First-principles data

Q: What does PBEsol give for MnCu4Al5 (P4/mmm) (-0.75% biaxial strain in the (100) plane)?
A: The c-axis lattice parameter is 14.37 Å, the ρ is 5.820 g/cc, the mean distance to the closest neighbouring atom is 2.525 Å, the minimum first-shell coordination distance d_min of Cu is 2.537 Å, the distance from copper to the furthest atom in its first coordination sphere is 2.995 Å and the strain along the (100) plane normal is 0.945 %.

Q: What does r²SCAN give for ε-dititanium nitride ((100) biaxial strain, ε = -1.2%)?
A: The c-axis lattice parameter is 2.986 Å, the ρ is 5.007 g/cc, the mean distance to the closest neighbouring atom is 2.059 Å, the minimum first-shell coordination distance d_min of N is 2.059 Å, the distance from nitrogen to the furthest atom in its first coordination sphere is 2.077 Å and the strain along the (100) plane normal is 1.290 %.
In the lab, unstrained Ti2N (P42/mnm) shows a density of 4.91 g/cm³ (X-ray density). In the lab, unstrained Ti2N (ε, tetragonal, P42/mnm) shows a = 4.94, c = 3.03 Å.

Q: What does r²SCAN give for BeHg4Se5 (I-4, No. 82) ((100) biaxial strain, ε = +0.8%)?
A: The c-axis lattice parameter is 6.042 Å, the ρ is 7.507 g/cc, the mean distance to the closest neighbouring atom is 2.466 Å, the minimum first-shell coordination distance d_min of Be is 2.259 Å, the distance from beryllium to the furthest atom in its first coordination sphere is 2.262 Å and the strain along the (100) plane normal is -1.024 %.

Q: What does r²SCAN give for Cu2AuGaSe4 (I-42m) (-1% biaxial strain in the (100) plane)?
A: The c-axis lattice parameter is 10.94 Å, the ρ is 6.656 g/cc, the mean distance to the closest neighbouring atom is 2.408 Å, the minimum first-shell coordination distance d_min of Au is 2.552 Å, the distance from gold to the furthest atom in its first coordination sphere is 2.552 Å and the strain along the (100) plane normal is 1.665 %.

Task: estimate the PBEsol result for NaTbSe2 (R-3m, No. 166) ((11-20) biaxial strain, ε = -1.5%).
Answer: c-axis lattice parameter 20.32 Å, ρ 5.729 g/cc, mean distance to the closest neighbouring atom 2.860 Å, minimum first-shell coordination distance d_min of Se 2.831 Å, distance from selenium to the furthest atom in its first coordination sphere 2.992 Å and strain along the (11-20) plane normal 0.823 %
Experiment gives unstrained NaTbSe2 (NaFeO2 type, R-3m) a = 4.142, c = 20.8 Å.

Task: estimate the HSE06 result for In2O6BrCl (R3m, No. 160) (remark: doubtful: two programs disagree under PBEsol).
Answer: c-axis lattice parameter 18.08 Å

Task: estimate the r²SCAN result for Ba3CaTa4Ir4 (I4mm, No. 107) (under uniaxial strain of +2.4% in the [100] direction).
Answer: c-axis lattice parameter 15.39 Å, ρ 10.05 g/cc, mean distance to the closest neighbouring atom 2.883 Å, minimum first-shell coordination distance d_min of Ta 2.570 Å, distance from tantalum to the furthest atom in its first coordination sphere 2.596 Å and mean lateral strain ε_lat -1.151 %

Task: estimate the HSE06+D3 result for SNF3 (Pnma, No. 62) (4 GPa) (remark: doubtful: two programs disagree under rev-vdW-DF2).
Answer: c-axis lattice parameter 6.453 Å and ΔV/V -18.72 %

Task: estimate the r²SCAN result for Hg2Zn3S2Te3 (R3m, No. 160) (under uniaxial strain of +3% in the [1-100] direction).
Answer: c-axis lattice parameter 52.16 Å, ρ 6.236 g/cc, mean distance to the closest neighbouring atom 2.530 Å, minimum first-shell coordination distance d_min of Zn 2.314 Å, distance from zinc to the furthest atom in its first coordination sphere 2.656 Å and mean lateral strain ε_lat -0.928 %

Task: estimate the HSE06+D3 result for C14H12F4At2N2 (P21/c) (remark: doubtful: two programs disagree under rVV10).
Answer: c-axis lattice parameter 13.83 Å

Q: What does r²SCAN give for Mo2O3 (R-3c) (+2% uniaxial strain along [11-20])?
A: The c-axis lattice parameter is 16.73 Å, the ρ is 7.520 g/cc, the mean distance to the closest neighbouring atom is 2.052 Å, the minimum first-shell coordination distance d_min of O is 2.052 Å, the distance from oxygen to the furthest atom in its first coordination sphere is 2.138 Å and the mean lateral strain ε_lat is -0.560 %.

Q: What does PBEsol give for Na2MnSiSe4 (P-4, No. 81) ((100) biaxial strain, ε = +1%)?
A: The c-axis lattice parameter is 8.967 Å, the ρ is 3.596 g/cc, the mean distance to the closest neighbouring atom is 2.478 Å, the minimum first-shell coordination distance d_min of Se is 2.288 Å, the distance from selenium to the furthest atom in its first coordination sphere is 2.480 Å and the strain along the (100) plane normal is -0.911 %.

Q: What does rev-vdW-DF2 give for BrI (Cmcm, No. 63) (input structure: Cmcm, No. 63)?
A: The c-axis lattice parameter is 8.764 Å, the ρ is 4.664 g/cc, the mean distance to the closest neighbouring atom is 2.775 Å and the smallest separation between any iodine atom and another atom is 2.775 Å.
Experiment gives BrI (Cmc21) a density of 4.4157 g/cm³ (273 K).

Q: What does r²SCAN give for TiRhCu2 (I4/mmm, No. 139) (under uniaxial strain of -3% in the [100] direction)?
A: The c-axis lattice parameter is 8.221 Å, the ρ is 8.897 g/cc, the mean distance to the closest neighbouring atom is 2.513 Å, the minimum first-shell coordination distance d_min of Cu is 2.513 Å, the distance from copper to the furthest atom in its first coordination sphere is 2.747 Å and the mean lateral strain ε_lat is 1.300 %.

Q: What does HSE06 give for Bi2CN2O2 (P-3m1, No. 164) ((10-10) biaxial strain, ε = -1.2%)?
A: The c-axis lattice parameter is 8.092 Å, the ρ is 7.554 g/cc, the mean distance to the closest neighbouring atom is 1.812 Å, the minimum first-shell coordination distance d_min of N is 1.225 Å, the distance from nitrogen to the furthest atom in its first coordination sphere is 1.225 Å and the strain along the (10-10) plane normal is 1.371 %.

Task: estimate the r²SCAN result for CeNi2P2 (I4/mmm) (-0.8% biaxial strain in the (100) plane).
Answer: c-axis lattice parameter 9.252 Å, ρ 7.429 g/cc, mean distance to the closest neighbouring atom 2.414 Å, minimum first-shell coordination distance d_min of P 2.265 Å, distance from phosphorus to the furthest atom in its first coordination sphere 2.332 Å and strain along the (100) plane normal 0.578 %